{"compound": "4H-silicon carbide", "system": "migration of the gallium interstitial, path: the lowest for long-range travel within one plane, charge +3", "method": "DFT (r2SCAN)", "remark": "a rival form or path lies close; not checked against measurements", "volume of migration, defined as +∂E_m/∂p [Å^3]": 1.7, "slope of migration energy vs. tensile biaxial strain in the (001) plane [meV/%]": 74, "minimum strain derivative of the migration barrier over orientations, uniaxial stress along [100] (tensile strain positive) [meV/%]": 0, "upper limit over orientations of the slope of hopping barrier versus tensile strain, uniaxial loading along [100] [meV/%]": 60}
{"compound": "In-doped wurtzite AlN with In on 8.33% of cation sites, confined to alternate (0001) planes", "system": "no applied stress or strain, modeled with an Al44In4N48 cell", "method": "DFT (PBEsol)", "ε_⊥^S (static, E ⊥ c)": 8.60, "low-frequency dielectric constant for E ∥ c, clamped cell": 10.08}
{"compound": "rutile TiO2 with 3 Ga for Ti and 1 interstitial Ga in 16 formula units", "system": "lowest arrangement found, stress-free, space group P1, the ideal rutile cell's axes a ≤ b, single domain at 0 K and fixed strain", "method": "r2SCAN+rVV10 with PBEsol's Born charges and ε∞", "remark": "this method missed its lab check; the rutile cell can't hold a distortion that may lower it; undoped rutile TiO2 comes out much too soft", "lowest principal static k-value": 37.1, "middle eigenvalue of the static dielectric tensor": 47.5, "largest eigenvalue of the static dielectric tensor": 52.9}
{"compound": "H interstitial near the amorphous HfO2/amorphous Al2O3 interface", "system": "2.3 Å from interface 2 in a-HfO2, bonded to 1 O for q = +1 and to 2 Hf for q = -1, E_F at the VBM of a-HfO2, relative to H2 molecules", "method": "hybrid DFT (HSE06)", "remark": "one site in one model; not checked against measurements", "E_f (q = +1) [eV]": -3.49}
{"compound": "ScF3(100) at its fivefold site", "system": "reaction Sc* + 3 F* + SiBr4(g) → Sc vacancy + ScF2Br(g) + SiFBr3(g) at a top Sc atom (originally bonded to 5 F), 1.62 nm² cell", "method": "ωB97M-V//r2SCAN+rVV10", "remark": "r2SCAN+rVV10 missed its lab check on which materials etch; the vacancy's form may be peculiar to r2SCAN+rVV10", "net reaction energy per atom removed [eV]": 4.99}
{"compound": "molybdenum disilicide", "space_group": "I4/mmm", "system": "freestanding [110]-oriented nanowire, 1.65 nm in diameter,, 72 atoms per unit cell, composition Mo24Si48, T = 300 K, transport along the wire axis", "method": "RPBE on rescaled r2SCAN geometries", "remark": "not checked against measurements; the k-mesh may miscount a channel", "G_ball [G₀]": 4.38, "area-normalized ballistic conductance [×10¹⁵ S/m²]": 0.157, "Sharvin conductance per unit area relative to the bulk value": 1.36, "electrical conductivity normalized to the bulk value for the same constant relaxation time": 0.371}
{"compound": "amorphous HfO2 with 6.7 OH per nm²", "system": "HfI4 adsorbed on a full inhibitor layer of (dimethylamino)trimethylsilane (bound by SiMe3(NMe2) + H* → SiC3H9* + C2H7N; 2.5 per nm²), less one molecule per cell,, 1.19 nm² cell, gas at 10 Pa", "method": "transition-state theory on optB88-vdW//r2SCAN+rVV10", "remark": "not checked against measurements; it binds more strongly between the inhibitors; one patch of a glass that a learned potential made; with estimated vibrations", "log10 θ_eq of the intact molecule at 250 °C, neglecting reactions": -3.8}
{"compound": "wurtzite ZnO doped with 75% Mg on the cation sites", "system": "σ = 0, single SQS configuration, Mg36Zn12O48", "method": "DFT-LDA", "remark": "not checked against measurements", "longitudinal bulk acoustic wave velocity along the c axis, open circuit [km s⁻¹]": 7.42}
{"compound": "β-phase Si3N4 (0001) surface with areal densities of 6.0 NH2/nm² and 6.0 NH/nm²", "system": "band of the bend of NH bonded to two Si (the 2nd highest in wavenumber of 3 such; one mode per cell) at the reacting site after the step N-H* + SiMe3Cl → N-SiMe2Cl* + CH4, lateral cell size 1.5 nm²", "method": "HSE06-D3(BJ)", "remark": "such values missed their lab check in r2SCAN+rVV10; the product may have lower forms", "vibrational frequency in the harmonic approximation [cm⁻¹]": 1234}
{"compound": "the gas-phase reaction Ir(Me-amd)(chd) + NH3 → Ir(NH2)(chd) + HMe-amd", "system": "Me-amd: N,N'-dimethylacetamidinato, chd: 1,3-cyclohexadiene", "method": "PBE0-D3(BJ)", "remark": "not checked against measurements", "molar enthalpy of reaction, Δ_rH_m, at 298 K [kJ mol⁻¹]": 81.9, "reaction entropy at 298 K and 1 bar [J/(mol K)]": 33}
{"compound": "AlMe2Cl adsorbed on bare C54-TiSi2(001)", "system": "associative (non-dissociative) adsorption at 0.64 nm⁻²", "method": "rev-vdW-DF2", "remark": "the thin slab distorts; the surface is metastable, as it has a lower form; at best metastable, as a reacted form is lower in r2SCAN+rVV10", "shortest Cl(adsorbate)-Ti(surface) bond length [Å]": 2.52}
{"compound": "quartz (silica)", "space_group": "P3_221", "system": "interstitial nitrogen (N_i), energetically preferred configuration in each charge state", "method": "DFT (r2SCAN)", "remark": "not checked against measurements", "lowest eigenvalue of the elastic dipole tensor in charge state +1, with the Fermi level at the VBM (positive for lattice expansion) [eV]": -0.3, "middle eigenvalue of the elastic dipole tensor, charge state +1, E_F at the valence band maximum (positive for lattice expansion) [eV]": 2.5, "largest elastic dipole eigenvalue at charge +1, Fermi energy at the valence-band maximum (positive if the lattice expands) [eV]": 4.1}
{"compound": "substrate-free ultrathin film of anatase-type TiO2 (parent space group I41/amd, (112) orientation, 8 cation layers)", "system": "uncovered surfaces", "method": "r2SCAN+rVV10", "remark": "not checked against measurements", "separation of cation layers 1 and 2 (layer 1 outermost, mean of the two faces) [Å]": 2.282, "separation of cation layers 2 and 3 (layer 1 outermost, mean of the two faces) [Å]": 2.321, "separation of cation layers 3 and 4 (layer 1 outermost, mean of the two faces) [Å]": 2.321, "separation of cation layers 4 and 5 (layer 1 outermost, mean of the two faces) [Å]": 2.323}
{"compound": "InAs", "space_group": "F-43m", "system": "in tension along [110], other stresses relaxed", "method": "DFT (r2SCAN)", "remark": "this method missed its lab check", "ideal tensile strength σ_ideal at the first Cauchy stress maximum [GPa]": 9.32, "ideal strength to Young's modulus ratio": 0.120}
{"compound": "IrS2⁺ (rearranged) + S + 2e⁻ channel in the electron ionization of gas-phase IrS3", "method": "PBE0-D3(BJ)//ωB97X-D3(BJ)", "remark": "not checked against measurements; a ground state's spin is unsure", "thermochemical threshold at 0 K [eV]": 12.77}
{"compound": "β-phase Ga2O3 (C2/m) at a doping level of 3.2×10²¹ cm⁻³ (Cl substituting for 5.56% of the O atoms)", "system": "periodic array of neutral dopants, site beside 3 Ga (1 of them tetrahedral), at the undoped r2SCAN lattice, no spin-orbit coupling", "method": "TASK on r2SCAN geometries", "remark": "not checked against measurements", "Fermi energy measured from the bottom of the conduction band in the dopant-free host with as many added electrons and a uniform neutralizing background [eV]": 1.837}
{"compound": "monoclinic (P21/c) Hf0.5Zr0.5O2 with Gd on 6.25% of the cation sites and Ta on 6.25% of the cation sites", "system": "stress-free, one quasi-random Hf14Zr14Gd2Ta2O64 cell", "method": "HSE06 on r2SCAN+rVV10 geometries", "remark": "not checked against measurements; 4f levels left out", "computed VBM–CBM gap (counting any defect levels) [eV]": 5.15}
{"compound": "PO* → O* + P* on Ru/Si-terminated CsCl-type RuSi(110)", "method": "rev-vdW-DF2", "O-P separation at the saddle point for the dissociating bond [Å]": 2.22, "ν‡ (magnitude of the imaginary frequency, fixed slab) [cm⁻¹]": 263, "net Bader charge of the adsorbate at the transition state [e]": -1.19, "ΔE_ZPE‡ for the forward reaction [eV]": -0.04}
{"compound": "reaction SiF* → F* + Si* on Si-terminated MnP-type RhSi(011) (axes b < a < c)", "method": "harmonic transition-state theory on optB88-vdW//rev-vdW-DF2", "remark": "the same calculation in rev-vdW-DF2 missed its lab check on barriers", "log₁₀ of the forward rate constant k_f (s⁻¹) at 200 °C": 6.7, "log₁₀ of the forward rate constant k_f (s⁻¹) at 300 °C": 7.7, "log₁₀ of the forward rate constant k_f (s⁻¹) at 400 °C": 8.5, "300 °C reverse rate constant per site at unit coverages, log10(k/s⁻¹)": 4.7}
{"compound": "clean TiN(100) surface after uptake of 11.2 Br atoms/nm²", "system": "lateral cell area of 0.71 nm²", "method": "r2SCAN+rVV10", "remark": "a rebuilt layer, which a real surface needn't reach", "avg. Bader partial charge prior to modification, surface Ti binding 1 added Br [e]": 1.84, "mean Bader charge of surface Ti bonded to 1 added Br, after modification [e]": 1.99, "average initial length of the Ti–N back bonds left unbroken by the modification, for surface Ti atoms that bond to 1 added Br [Å]": 2.092, "mean interatomic distance along intact Ti–N back bonds in the modified surface, for surface Ti binding 1 added Br [Å]": 2.143}
{"compound": "interstitially incorporated H2 molecule in amorphous indium-gallium oxide (In:Ga molar ratio of 2:1)", "system": "site-averaged next to voids, Fermi level at E_c, reference state: gaseous H2", "method": "HSE06 (relaxed in HSE06)", "remark": "a learned potential made the glass; not checked against measurements", "E_f(intact H2, q = 0) [eV]": 0.39}
{"compound": "amorphous oxide with a metal composition of In:Ga:Zn = 3:1:1", "system": "O atom (bonded to 3 In; 2.62 Å from the defect) at interstitial H (charge -1; as H on metal; nearest metals In at 1.9 Å, In at 2.1 Å, In at 2.9 Å, In at 3.2 Å and In at 3.7 Å)", "method": "LAK on r2SCAN geometries", "remark": "such values missed their lab check; a learned potential made the glass; usually not the lowest form at this charge; includes a lasting rearrangement of the glass; the sign means little, as η is near 1", "nuclear quadrupole coupling constant C_Q of ¹⁷O [MHz]": -3.89}
{"compound": "interstitial proton bonded to oxygen at a (10-10)-oriented 180° domain wall of wurtzite ZnO", "system": "zigzag inversion domain boundary (IDB*), charge state q = +1, one defect per 101 Å² of wall", "method": "HSE06 on r2SCAN+rVV10 geometries", "remark": "not checked against measurements; the defect partly reverses its neighbours; uncorrected for its images' field, which can attract the wall", "domain-wall binding energy of the defect (positive = bound) [eV]": 0.332, "abs(ΔE) between the two domains [eV]": 0.000}
{"compound": "gas-phase ion-pair formation e⁻ + GeMe3(vinyl) → GeMe3⁺ + C2H3⁻ + e⁻", "method": "PBE0-D3(BJ)//ωB97X-D3(BJ)", "remark": "not checked against measurements", "thermochemical threshold at 0 K [eV]": 9.41}